First-principles data

ThSb, (001) film, about 13 Å thick, with As for the outermost Sb
functional: rev-vdW-DF2
vacuum work function: 3.38 eV

Al₅Mn₂ (100) surface in P4/mbm, 13.2-Å-thick slab
functional: GGA-PBEsol
vacuum work function: 4.18 eV